Calculated properties

Cu2In (Fd-3m)
functional: anisotropic Eliashberg theory in r2SCAN
r2SCAN superconducting critical temperature from the anisotropic Eliashberg equations: 0.0 K

CeIrPt4Si (P4/mmm)
functional: anisotropic Eliashberg theory in r2SCAN
r2SCAN superconducting critical temperature from the anisotropic Eliashberg equations: 0.0 K